crystal & symmetry & system & functional & remark & result \\
\hline
clean GaN (10-10) facet & - & reaction NH3(g) → NH2* + H* (dissociative adsorption; NH2 goes to the In atom and H to the N atom) at two bonded surface atoms (bare In and bare N), 1.32 nm² simulation cell & r2SCAN+rVV10 & - & new N-In bond length in the product 2.06 Å; new H-N bond length in the product 1.02 Å \\
monoclinic HfO2(001) film on an amorphous SiO2 substrate & - & O atom (bonded to 1 H at 1.03 Å, 1 Si at 1.63 Å and 1 Hf at 2.17 Å; bonded to the added H; 0.8 Å into the amorphous SiO2 from the interface) at interstitial H (charge +1; 0.6 Å into the amorphous SiO2 from the interface) in a stack & HSE06 ΔSCF & atoms' shifts narrowly missed their lab check; one small model of the interface; includes this model's interface dipole & shift in the oxygen 1s binding energy from its average in the interior of the monoclinic HfO2 in the structure without the defect 2.57 eV \\
perovskite KTaO3:Nb (4 Nb_Ta per 8 f.u.) & - & one SQS, cell shape and volume relaxed to zero stress, space group Cc & r2SCAN+rVV10 & not checked against measurements & CN_eff(Ta) 5.9; maximum atomic displacement of Ta relative to its ideal position 0.09 Å; average Nb–ligand bond length 1.977 Å; d_min of Nb bonds 1.893 Å; CN_eff(Nb) 5.6; maximum atomic displacement of Nb relative to its ideal position 0.14 Å \\
wurtzite GaN with Mg on 6.25% of the cation sites and Mo on 2.08% of the cation sites & - & stress-free, one quasi-random Ga44Mg3MoN48 cell, uniform polarization reversal through the layered hexagonal structure & r2SCAN+rVV10 & - & cell volume per cation at the saddle point 22.30 Å3; axial ratio c/a at the transition state 1.407; theoretical energy gap (at the transition state) 1.2 eV \\
interstitial H near the Ge(001)/GeO2 interface & - & 5.0 Å into the amorphous GeO2 from interface 1, bonded to 1 O at charge +1, bonded to 1 O at charge -1, Fermi level at the VBM of Ge, against H2 molecules & hybrid DFT (HSE06) & one site in one model; the H stays a proton, with its electrons on the stack's own atoms; not converged with the cell's size; not checked against measurements & formation energy of the 0 charge state 0.39 eV \\
3C-SiC & F-43m & scandium dopant on a silicon site (Sc_Si), 3C polytype, charge 0, spin 1/2, about C3v symmetry, nucleus: C with 3 Si at 1.87 Å and 1 Sc at 2.17 Å, with the most spin & r2SCAN on HSE06 geometries & - & net spin within the atom's Voronoi cell 0.533 electrons \\
EtSH adsorbed on bare monoclinic ZrO2(001) & - & non-dissociative adsorption, θ = 0.93 nm⁻² & r2SCAN+rVV10 & the surface is metastable, as it has a lower form; at best metastable, as a reacted form is lower in r2SCAN+rVV10 & shortest interfacial S-Zr bond, adsorbate S to substrate Zr 2.77 Å; shortest hydrogen bond donated by the adsorbate's S-H group, H···O distance 1.99 Å; largest S-H bond length change, adsorbed minus free molecule 0.022 Å \\
adsorbate-free Y2O3(111) (bixbyite) & - & ligand transfer O* + COF2 → O-COF* + F*, which hands F to a top Y atom (originally bonded to 5 O), in-plane supercell area: 1.94 nm2 & transition-state theory on ωB97M-V//r2SCAN+rVV10 & not checked against measurements; a higher saddle may lie on the way; the saddle covers only a later part of the step & log10 of the first-order rate constant in s⁻¹ for reaction of the adsorbed reactant at 150 °C 3.7; log10 of the first-order rate constant in s⁻¹ for reaction of the adsorbed reactant at 250 °C 5.6; log10 of the first-order rate constant in s⁻¹ for reaction of the adsorbed reactant at 350 °C 6.9 \\
amorphous In-Zn mixed oxide with a molar In-to-Zn ratio of 1:2 & - & In atom (bonded to 4 O and 1 H; to 5 O without the defect; 1.90 Å from the defect) at an O vacancy with one H 4.2 Å away (charge -1; as H on metal; the missing O was bonded to 2 In and 2 Zn; the metals nearest to the vacant site are In at 1.6 Å, Zn at 2.0 Å, Zn at 2.5 Å, In at 3.1 Å and Zn at 3.3 Å) & HSE06 on r2SCAN geometries & such values missed their lab check, which had only other elements; a learned potential made the glass; it may ionize in a larger cell; metals trap two of the electrons, and in HSE06 such forms are almost never as stable as charge +1 & ¹¹⁵In nuclear quadrupole coupling constant (C_Q) -171 MHz \\
orthorhombic TiSi & Pnma & S bound to the Si vacancy, S neighbouring 7 Ti and 2 Si, vacancy creation included, S from H2S precursor giving off H2, Si removed to its elemental phase & PBEsol on rescaled r2SCAN geometries & not checked against measurements & dissolution energy neglecting zero-point vibrations 0.37 eV; energy of solution corrected for zero-point vibrations using r2SCAN frequencies 0.29 eV \\
Ru(hfac)2(CO)2 adsorbed on Ru(0001) precovered with 5.0 H per nm² & - & 1.59 nm² cell, hfac: hexafluoroacetylacetonate & optB88-vdW//rev-vdW-DF2 & the same calculation in rev-vdW-DF2 missed its lab check on clean surfaces; the search may have missed a lower arrangement of the layer & adsorption energy E_ads (negative = bound) -3.23 eV; change in adsorption energy relative to the clean surface (positive = weaker binding) 0.25 eV \\
interstitial Zn near the a-Al2O3/a-InGaZn4O7 interface & - & 6.9 Å into the amorphous InGaZn4O7 from interface 2, bonded to 4 O at charge +2 & TASK & one site in one model; shallow levels aren't counted; includes a wider rearrangement of the stack; the defect moves or rebonds away from this site & charge state stable throughout the band gap of amorphous InGaZn4O7 2 e \\